Calculated properties

## ScHfZn$_4$ (Pmmm)
r2SCAN results
ρλ along the worst axis: 16.3 ×10⁻¹⁶ Ω m²

## K$_2$DySbTe$_4$ (P2/m)
HSE06 results
remark: 4f levels left out
theoretical band gap: 1.7 eV

## ScPd$_2$In$_2$ (P$\bar{3}$m1)
r2SCAN results
bulk modulus B: 107 GPa

## LaSc$_2$Ag$_2$Sn$_2$ (R$\bar{3}$m)
r2SCAN results
CIE L*: 75
colour parameter a*: 1
CIE 1976 b* coordinate: 2
C*: 3